Simulation summary

paraelectric LiNbO3 [R-3c], at 2.5 GPa by PBEsol → ΔV/V_0 -1.557 %
LaAgO2 [P63/mmc], at 20 GPa by PBE → ΔV/V_0 -14.55 %
ordered CdS0.8Se0.2 [R3m], at 4 GPa by PBE → ΔV/V_0 -6.418 %
RuCoSi4 [R-3m], at 20 GPa by PBEsol → ΔV/V_0 -8.396 %
ordered AlP0.5Sb0.5 [R3m], at 2 GPa by PBE → ΔV/V_0 -3.003 %
Mo3ReS4Se4 [P3m1], at 1 GPa by PBE+D3(BJ) → ΔV/V_0 -1.796 %
Ti2NbAlC2 [P3m1], at 3 GPa by PBE → ΔV/V_0 -1.716 %
In2GaSeS3 [P3m1], at 4.5 GPa by PBE+D3(BJ) → ΔV/V_0 -8.867 %
CoCuAl2 [P4/mmm], at 4 GPa by PBE → ΔV/V_0 -2.650 %
ScP2S4I [P4/mmm], at 4.5 GPa by r2SCAN → ΔV/V_0 -7.161 %
Mg4Ga2O7 [P63/mmc], at 4 GPa by PBEsol → ΔV/V_0 -2.536 %
KAuSeO6 [P312], at 12 GPa by PBE → ΔV/V_0 -16.24 %
Ta2Nb2CN3 [P4/mmm], at 6 GPa by r2SCAN → ΔV/V_0 -1.717 %
Cu2PbNP [P4/mmm], at 2 GPa by PBE → ΔV/V_0 -2.513 %
RbLiMgF4 [P4/mmm], at 8 GPa by PBEsol → ΔV/V_0 -13.93 %
BiRuO3 [P4mm], at 20 GPa by rev-vdW-DF2 → ΔV/V_0 -10.08 %
GaN [P63/mmc], at 4.5 GPa by rVV10 → ΔV/V_0 -11.03 %
TiSi5N8 [I-4], at 9 GPa by LDA → ΔV/V_0 -3.401 %
1T-TaS2, at 4 GPa by PBE+D3(BJ) → ΔV/V_0 -6.407 %
NbWO5 [I4mm], at 2 GPa by PBE → ΔV/V_0 -1.487 %
Sr2HfTiO6 [P4/mmm], at 6 GPa by r2SCAN → ΔV/V_0 -3.036 %
α-WO3 [P4/ncc], at 8 GPa by PBEsol → ΔV/V_0 -7.908 %
WHf2SiO8 [P3m1], at 2 GPa by PBEsol → ΔV/V_0 -2.019 %
SrAl2HfO6 [P4/mmm], at 10 GPa by PBEsol → ΔV/V_0 -4.298 %
ordered MoS1.75Se0.25 [P3m1], at 3 GPa by PBE+D3(BJ) → ΔV/V_0 -4.633 %
Pt2In3Ga [P-4m2], at 4.5 GPa by PBE → ΔV/V_0 -4.137 %
Al2PBr [P-6m2], at 4 GPa by rev-vdW-DF2 → ΔV/V_0 -9.826 %
TiNbO4 [P-4m2], at 6 GPa by PBEsol → ΔV/V_0 -3.186 %
K5LiSe3 [P-62m], at 1 GPa by PBE → ΔV/V_0 -6.912 %
Te [C2/m], at 1 GPa by PBEsol → ΔV/V_0 -1.871 %
MoVS4 [P-6m2], at 0.5 GPa by rev-vdW-DF2 → ΔV/V_0 -1.111 %
ordered In0.5Ga0.5N [P3m1], at 2 GPa by PBE → ΔV/V_0 -1.384 %